{"formula": "Ta2Bi2SrO9", "sg": "No. 139", "case": "(103) face, terminated by a half layer of SrO2, with TaO3 beneath, from the bulk band edges", "xc": "hybrid DFT (HSE06)", "electron affinity (EA) [eV]": 2.88, "measured": "Ta2Bi2SrO9 (Cmc21): electron affinity 3.4 eV (film, XPS)"}
{"formula": "CoSi3P3", "sg": "No. 4", "case": "(100) face, P-terminated, with 2 Si beneath, from the bulk band edges", "xc": "hybrid DFT (HSE06)", "electron affinity (EA) [eV]": 3.94}
{"formula": "CuGeO3", "sg": "No. 148", "case": "(11-20) face, O-terminated, with O and Ge beneath, from the bulk band edges", "xc": "DFT (r2SCAN)", "electron affinity (EA) [eV]": 5.64}
{"formula": "tetragonal Cr2CuO4", "sg": "No. 141", "case": "(101) face, Cr-terminated, with Cu beneath, from the bulk band edges", "xc": "DFT (r2SCAN)", "electron affinity (EA) [eV]": 2.38}